Computed values

## CoFeTe2 (space group Pc)
r2SCAN results
calculated band gap: 0.59 eV

## Fe3Co4Ge (space group P4/mmm, #123)
r2SCAN results
calculated band gap: 0.00 eV

## Mg19SiN10Te2 (space group P63/mmc, #194)
r2SCAN results
calculated band gap: 1.23 eV

## Ca2CuIn (space group I4/mcm, #140)
r2SCAN results
calculated band gap: 0.00 eV

## K4Sr4PtTi3Ru4O24 (space group P-43m, #215)
HSE06 results
calculated band gap: 1.29 eV

## Be2PCl (space group I-42d)
HSE06 results
calculated band gap: 3.24 eV

## Au2Al3Si5 (space group I-42m, #121)
r2SCAN results
calculated band gap: 0.00 eV

## layered hexagonal AlN (space group P63/mmc)
HSE06 results
calculated band gap: 4.74 eV
observed: AlN (P63mc): band gap 6.28 eV

## GeSb2S4 (space group R-3m, #166)
G0W0 with spin-orbit coupling results
calculated band gap: 0.74 eV

## AgAuIn3AsTe4 (space group C2, #5)
G0W0 with spin-orbit coupling results
calculated band gap: 0.92 eV

## SrBeSi5 (space group P21/c)
r2SCAN results
calculated band gap: 0.00 eV

## Li15Mn4O(PO4)3P4 (space group P2, #3)
HSE06 results
calculated band gap: 2.17 eV

## Ni3MoO6 (space group P-3m1)
r2SCAN+U results
calculated band gap: 1.86 eV

## BeB2C4 (space group Cm, #8)
HSE06 results
calculated band gap: 0.43 eV

## BaSnSb2S6 (space group R-3, #148)
r2SCAN results
calculated band gap: 1.59 eV

## Ge (space group I41/a, #88)
HSE06 results
calculated band gap: 0.00 eV

## LiNO3 (space group P4332, #212)
HSE06 results
calculated band gap: 5.89 eV

## AgSbS2 (space group R-3m, #166)
GW (G₀W₀@r2SCAN) results
calculated band gap: 0.47 eV
observed: AgSbS2 (phase not stated): band gap 1.72 eV

## Sr5GeAs2 (space group Cmcm, #63)
r2SCAN results
calculated band gap: 0.00 eV

## Li2TcCl6 (space group P-31m)
HSE06 results
calculated band gap: 2.77 eV

## Mg2Cd3S5 (space group Imm2, #44)
an optimally tuned hybrid with spin-orbit coupling results
calculated band gap: 3.63 eV

## AlMo4N8 (space group P-1), no spin
r2SCAN results
calculated band gap: 0.17 eV

## PuCmFe4 (space group P-3m1)
r2SCAN results
calculated band gap: 0.00 eV

## Mg2Ti3VN6 (space group P2/c)
r2SCAN results
calculated band gap: 0.00 eV